First-principles data

| Crystal | System | Method | Remark | Result |
|---|---|---|---|---|
| hexagonal La2O3 (0001), bare before modification, with 5.8 O/nm² substituted by 2 Cl each | 1.20 nm² surface cell | r²SCAN+rVV10 | a rebuilt layer, which a real surface needn't reach; from a provisional projection | initial-state average ICOHP of the back bonds to O left unbroken, for surface La that gains 2 added Cl neighbours -3.61 eV; mean ICOHP of the intact La–O back bonds after modification, for surface La bonded to 2 added Cl -4.13 eV |
| initially bare a-InGaZnO4 with 7.7 HBr adsorbed per nm² | 1.16 nm² surface cell | r²SCAN+rVV10 | a rebuilt layer, which a real surface needn't reach; from a provisional projection; one patch of a glass that a learned potential made | ICOHP before modification, averaged over the intact back bonds between O and lifted surface In bound to 2 added Br -5.23 eV; average ICOHP(In–O) after modification over the back bonds that remain intact for a lifted surface In bound to 2 added Br -3.12 eV |
| originally bare rutile-type SnO2(110) slab with 7.0 O nm⁻² removed and 2 Br added in place of each | 1.29 nm² surface cell | r²SCAN+rVV10 | a rebuilt layer, which a real surface needn't reach; from a provisional projection; sensitive to the slab's thickness | ICOHP before modification, averaged over the intact back bonds between O and lifted surface Sn bound to 3 added Br -4.45 eV; average ICOHP(Sn–O) after modification over the back bonds that remain intact for a lifted surface Sn bound to 3 added Br -5.05 eV |
| initially bare a-Al2O3 with 0.9 HBr adsorbed per nm² | 1.11 nm² surface cell | r²SCAN+rVV10 | a rebuilt layer, which a real surface needn't reach; from a provisional projection; one patch of a glass that a learned potential made | initial-state average ICOHP of the back bonds to O left unbroken, for surface Al that gains 1 added Br neighbours -6.67 eV; mean ICOHP of the intact Al–O back bonds after modification, for surface Al bonded to 1 added Br -5.69 eV |
| rearranged bare monoclinic HfO2(001) after adsorption of 11.4 HBr/nm² | 1.05 nm² surface cell | r²SCAN+rVV10 | a rebuilt layer, which a real surface needn't reach; from a provisional projection | initial-state average ICOHP of the back bonds to O left unbroken, for surface Hf that gains 1 added Br neighbours -5.18 eV; mean ICOHP of the intact Hf–O back bonds after modification, for surface Hf bonded to 1 added Br -4.77 eV |
| tetragonal SrTiO3(001) (SrO termination), clean at the outset, carrying 7.4 adsorbed HBr per nm² | 1.21 nm² surface cell | r²SCAN+rVV10 | a rebuilt layer, which a real surface needn't reach; from a provisional projection | initial-state average ICOHP of the back bonds to O left unbroken, for surface Sr that gains 1 added Br neighbours -0.63 eV; mean ICOHP of the intact Sr–O back bonds after modification, for surface Sr bonded to 1 added Br -0.59 eV |
| rearranged bare monoclinic ZrO2(001) after adsorption of 2.8 HF/nm² | 1.07 nm² surface cell | r²SCAN+rVV10 | a rebuilt layer, which a real surface needn't reach; from a provisional projection | initial-state average ICOHP of the back bonds to O left unbroken, for surface Zr that gains 1 added F neighbours -4.70 eV; mean ICOHP of the intact Zr–O back bonds after modification, for surface Zr bonded to 1 added F -4.19 eV |